DFT results

NbV2S6 (Cm)
functional: rVV10
mixing energy relative to NbS2 and VS2 in the R3m structure: 6.701 meV/atom
νH: 0.277